Calculated properties

| Crystal | Space group | Method | Remark | Formation energy [eV per atom] | experiment |
|---|---|---|---|---|---|
| ThCr2Si2-type SrCo2Si2 | I4/mmm | BEEF-vdW | - | -0.5 | - |
| rhombohedral InAlSe₂ | R3m | PET-OMAD-S (machine-learned potential) | - | -0.6 | - |
| monoclinic ScBr₂I | C2/m | rVV10 | - | -1.9 | - |
| tetragonal HfTiNbCu | P4mm | mBEEF | - | 0.0 | - |
| YScO3 | P63/mmc | WC | doubtful: it includes the strain energy of another functional's geometry | -3.6 | - |
| VRh4 | I4/m | DFT-PBEsol | - | -0.3 | - |
| NbTiPd2Cu2Al2 | P-4m2 | WC | doubtful: it includes the strain energy of another functional's geometry | -0.5 | - |
| tetragonal Li₂PbGeS₄ | I4̄2m | DFT-r2SCAN | - | -1.0 | - |
| trigonal PbCdSnS₃ | P3m1 | DFT-PBEsol | - | -0.5 | - |
| Li3Sb | Fm-3m | DFT-r2SCAN | - | -0.8 | - |
| Ca2La4Sn2CN | I4/mmm | DFT (LDA) | - | -0.8 | - |
| monoclinic SrPb₅Te₆ | C2/m | DFT-r2SCAN | - | -0.8 | - |
| VMo6 | R-3m | DFT-HSE06 | - | -0.1 | - |
| Li2SrOsO6 | Fm-3m | DFT-HSE06 | - | -1.3 | - |
| In2Ge | C2/m | DFT (LDA) | doubtful: it includes the strain energy of another functional's geometry | 0.1 | - |
| TaAu3 | P4/mmm | DFT-HSE06 | doubtful: it includes the strain energy of another functional's geometry | 0.0 | - |
| cubic Cu₇Ge | Fm3̄m | PET-OMAD-S (machine-learned potential) | - | 0.0 | - |
| alpha-Ga₂O₃ | - | DFT (LDA) | - | -2.2 | Ga2O3 (β, monoclinic, C2/m): formation enthalpy = -1089.1 kJ/mol |
| hexagonal Zr₄SbC₂As | P6̄m2 | SG4 | - | -1.0 | - |
| rhombohedral In₅N₂P₂As | R3m | DFT-r2SCAN | - | -0.1 | - |
| K3NaH2O2Cl2 | Pm | r2SCAN+D3(BJ) | doubtful: it includes the strain energy of another functional's geometry | -1.8 | - |
| tetragonal CdPt₅P | P4/mmm | optB86b-vdW | - | -0.3 | - |
| rhombohedral BeZnSeTe | R3m | DFT (LDA) | doubtful: it includes the strain energy of another functional's geometry | -0.5 | - |
| monoclinic FrK₂I₂Br | Cm | DFT-PBEsol | - | -1.7 | - |